Simulation summary

GaSe, Se-site S (SSe) (site 1 of 3) in a sheet, 1 out of 18; HSE06; lattice parameter a: 3.762 Å; b-axis lattice constant: 22.26 Å; separation of the outermost nuclei along the surface normal: 5.254 Å; ⟨dNN⟩ (dopant site, 3-fold coordination): 2.356 Å; change in the in-plane area per atom: -0.368 %